Calculated properties

[WC] Ga2InN3 (P3m1, trigonal), neutral In vacancy (site 1 of 2), 36-atom supercell, referenced to the pure elements (remark: doubtful: it includes the strain energy of another functional's geometry): defect formation enthalpy ΔHf = 6.64 eV
[SevenNet-l3i5 (machine-learned potential)] Ge4SSe2Te (Pm, monoclinic), neutral Te vacancy, 32-atom supercell, referenced to the pure elements (remark: doubtful: it includes the strain energy of another functional's geometry): defect formation enthalpy ΔHf = 1.25 eV
[PET-MAD-S 1.6 (machine-learned potential)] CdS2Zn (R3m, rhombohedral), neutral S vacancy (next to 3 Cd and 1 Zn), 28-atom supercell, referenced to the pure elements: defect formation enthalpy ΔHf = 2.18 eV
[DFT (PBEsol)] GeNiTi (Pnma, orthorhombic), neutral H interstitial, 24-atom supercell, referenced to the pure elements: defect formation enthalpy ΔHf = 0.05 eV